Simulation summary

crystal, space group, system, theory, result
pseudocubic cadmium indium selenide, -, -, r2SCAN+rVV10, K_0 37 GPa
Fe3O2(O2)3, R-3m, -, DFT-HSE06, atomic volume 10.8 Å^3/atom
Co4Pd3, I4/mmm, (001) surface, DFT-r2SCAN, work function φ 4.82 eV
Mg3Se2S, Cc, -, Boltzmann equation in r2SCAN+rVV10, r2SCAN Boltzmann-transport lattice thermal conductivity anisotropy (highest/lowest direction) at 300 K 1.21; 300 K lattice thermal conductivity (LTC) in the lowest-κ direction from r2SCAN Boltzmann transport calculations 11.11 W/m-K; average phonon broadening relative to mode frequency at 300 K from the BTE with the r2SCAN functional 0.77 %; directionally averaged lattice thermal conductivity κ_L at 300 K from the r2SCAN phonon BTE 12.29 W/m-K; average lattice thermal conductivity at 300 K for a grain size of 20 nm (r2SCAN+rVV10) 2.95 W/m-K
6H-perovskite LiBa3Ir2O9, -, -, time-dependent LDA, position of the main maximum of −Im(1/ε) in TD-DFT 27.3 eV
BaSnGe3O9, P-6c2, "gap: HSE06, wavelength: 589, thickness: 500", "an independent-particle absorption spectrum (r2SCAN, shifted to HSE06's gap)", computed offset of the absorption edge above E_g 0.73 eV; real refractive index (589 nm) 1.72; birefringence value (Δn) at λ = 589 nm 0.003
PdSn4, Ccce, -, "Ziman's formula (on r2SCAN's electron-phonon coupling, with PBEsol's spin-orbit correction)", "temperature coefficient of the phonon-limited resistivity at 300 K (r2SCAN, with any spin-orbit correction) 0.342 % per K"
Tb2Al(112) surface, Pnma, -, DFT-r2SCAN, surface energy per unit area 1.25 J m-2
HoPt, Pnma, -, "phonons alone in r2SCAN, at 300 K", electron MFP at 300 K from r²SCAN 8.4 nm
Ga2Si4O11, P-1, -, r2SCAN+rVV10, net magnetic moment μ 0.00 μB per atom
Sc5Pd2, C2/c, -, DFT-r2SCAN, atomic volume 21.8 Å^3/atom
AgAuSe2, P21/c, -, DFT-r2SCAN, K_0 44 GPa